r2SCAN-D4 on a saddle from the learned potential OrbMol-v2 run on gas-phase ligand-exchange reaction IrF6 + Zn(C2H5)2 → Ir(C2H5)F5 + Zn(C2H5)F (remark: not checked against measurements; DFT didn't confirm this saddle; strong spin-orbit coupling is left out) finished: transition-state electronic energy relative to the separated reactants (quartet path, step 1 of 2) = -124.5 kJ/mol
r2SCAN+rVV10 run on freestanding Hf0.5Zr0.5O2 membrane with (101) faces and 8 cation layers, derived from the polar oIII polymorph (Pca2_1), bare slab strained biaxially to +3%, with c as the polar axis and Hf planes alternating with Zr planes (remark: not checked against measurements; it may have no barrier to the lower form; only metastable) finished: vacuum level step across the film (positive-polarization side minus negative-polarization side) = -1.07 eV